Simulation summary

[HSE06 on r2SCAN geometries] amorphous In-Zn oxide (In:Zn = 5:1), In atom (bonded to 6 O; 2.82 Å from the defect) at interstitial H (charge -1; as a hydroxyl; nearest metals Zn at 2.2 Å, In at 2.3 Å, In at 2.6 Å, In at 2.8 Å and In at 3.4 Å) (remark: such values missed their lab check, which had only other elements; a learned potential made the glass; it may ionize in a larger cell; metals trap two of the electrons, and in HSE06 such forms are almost never as stable as charge +1): quadrupole coupling constant C_Q of ¹¹⁵In = -228 MHz
[transition-state theory on r2SCAN+rVV10] H-Si(100) surface (2×1, 1 H on each dimer atom), etch step (*Si)2(*SiH)Si• + C2F6(g) → (*Si)2(*SiH)SiF + CF3(CF2)(g) (the dangling bond taking F from C2F6), A_cell = 1.18 nm² (remark: this method missed its lab check on barriers; semilocal DFT tends to lower or remove radicals' barriers): log10 of the elementary-step rate per free surface site in s⁻¹ from the gas at p = 1 Torr and T = 25 °C = -13.0, log10 of the elementary-step rate per free surface site in s⁻¹ from the gas at p = 1 Torr and T = 250 °C = -6.4, log10 of the elementary-step rate per free surface site in s⁻¹ from the gas at p = 1 Torr and T = 600 °C = -2.6, log₁₀[k(25 °C)/s⁻¹] for reaction from the adsorbed complex = -5.1, log₁₀[k(250 °C)/s⁻¹] for reaction from the adsorbed complex = 2.9, log₁₀[k(600 °C)/s⁻¹] for reaction from the adsorbed complex = 7.2